Calculated properties

Calculations on DyScHfRu3 [P4mm] with PBEsol yield a shear modulus G of 71 GPa and a Young's modulus E of 186 GPa.
Calculations on HfTiC<sub>2</sub> [R-3m] with r2SCAN yield a shear modulus G of 189 GPa and a Young's modulus E of 452 GPa.
With r2SCAN, we obtain for MgPd<sub>3</sub>O<sub>7</sub> [P-1] a shear modulus G of 77 GPa and a Young's modulus E of 202 GPa.
Calculations on AlCrP<sub>2</sub>O<sub>2</sub>N<sub>4</sub> [Cm] with r2SCAN yield a shear modulus G of 170 GPa and a Young's modulus E of 413 GPa.
Calculations on BaCu<sub>2</sub>O<sub>4</sub> [I4<sub>1</sub>/a] with r2SCAN yield a shear modulus G of 32 GPa and a Young's modulus E of 87 GPa.
Calculations on MgThV<sub>2</sub>O<sub>8</sub> [P2<sub>1</sub>] with r2SCAN+U yield a shear modulus G of 36 GPa and a Young's modulus E of 87 GPa.
Calculations on Mo10Si5P [I422] with r2SCAN yield a shear modulus G of 120 GPa and a Young's modulus E of 311 GPa.
With r2SCAN, we obtain for Hf<sub>2</sub>ZrB<sub>4</sub>C [R-3m] a shear modulus G of 228 GPa and a Young's modulus E of 523 GPa.